Simulation summary

Task: estimate the PET-MAD-S 1.6 (machine-learned potential) result for B1 SeY ((001)-plane biaxial strain: +2%).
Answer: energy relative to the unstrained cell 11.61 meV/atom and mean in-plane stress, positive in tension 3.777 GPa

Task: estimate the PET-OMat-S (machine-learned potential) result for antifluorite Na₂Te (uniaxial [110] strain of -0.8%).
Answer: energy relative to the unstrained cell 0.149 meV/atom and uniaxial stress, positive in tension -0.187 GPa

Q: What does Stillinger-Weber (force field) give for zinc-blende SZn in No. 216 (uniaxial [001] strain of +1.5%)?
A: The energy relative to the unstrained cell is 0.719 meV/atom and the uniaxial stress, positive in tension is 0.781 GPa.

Task: estimate the MACE-MPA-0 (machine-learned potential) result for niningerite (MgS) (+1.5% shear, axes [110] and [001]).
Answer: energy relative to the unstrained cell 0.676 meV/atom and shear stress 0.815 GPa

Q: What does PET-OMAD-S (machine-learned potential) give for AlAsBN in No. 160 ((101̄0)-plane biaxial strain: +2.4%)?
A: The energy relative to the unstrained cell is 14.33 meV/atom and the mean in-plane stress, positive in tension is 7.481 GPa.

Q: What does SCAN give for CdS₂Zn in No. 115 (+2.4% (001) biaxial strain, out-of-plane dimension fixed)?
A: The energy relative to the unstrained cell is 10.36 meV/atom and the mean in-plane stress, positive in tension is 3.229 GPa.

Task: estimate the PET-OMAD-S (machine-learned potential) result for zinc-blende BP in F-43m (+0.75% biaxial strain in the (110) plane).
Answer: energy relative to the unstrained cell 1.598 meV/atom and mean in-plane stress, positive in tension 2.908 GPa

Q: What does PET-OMat-S (machine-learned potential) give for AlN₂Y in No. 156 ((0001)-plane biaxial strain: +1%)?
A: The energy relative to the unstrained cell is 1.454 meV/atom and the mean in-plane stress, positive in tension is 1.606 GPa.

Q: What does PET-MAD-S 1.6 (machine-learned potential) give for gray antimony (Sb) ((101̄0)-plane biaxial strain: -2.25%)?
A: The energy relative to the unstrained cell is 5.517 meV/atom and the mean in-plane stress, positive in tension is -1.265 GPa.

Task: estimate the DFT (LDA) result for rhombohedral Al₄C₃ (uniaxial [0001] strain of +0.75%).
Answer: energy relative to the unstrained cell 0.696 meV/atom and uniaxial stress, positive in tension 2.746 GPa

Task: estimate the DFT-PBEsol result for marcasite-type FeSe₂ ((100)-plane biaxial strain: +2.4%).
Answer: energy relative to the unstrained cell 15.85 meV/atom and mean in-plane stress, positive in tension 6.507 GPa

Q: What does DFT-PBE give for zinc-blende AsGa in No. 216 ((001)-plane biaxial strain: +4.5%)?
A: The energy relative to the unstrained cell is 27.78 meV/atom and the mean in-plane stress, positive in tension is 3.977 GPa.

Task: estimate the DFT-PBEsol result for AlInP₂ in No. 115 (uniaxial [100] strain of -1.2%).
Answer: energy relative to the unstrained cell 1.090 meV/atom and uniaxial stress, positive in tension -1.272 GPa

Q: What does DFT-r2SCAN give for Be in No. 194 (+2.4% [0001] uniaxial strain, lateral dimensions fixed) (remark: doubtful)?
A: The energy relative to the unstrained cell is 5.661 meV/atom.

Task: estimate the EAM (force field) result for fcc Cu (-2.4% (001) biaxial strain, out-of-plane dimension fixed).
Answer: energy relative to the unstrained cell 13.13 meV/atom and mean in-plane stress, positive in tension -7.846 GPa

Task: estimate the DFT-PBEsol result for delafossite AlCuO₂ in No. 166 ((0001)-plane biaxial strain: -0.5%).
Answer: energy relative to the unstrained cell 0.771 meV/atom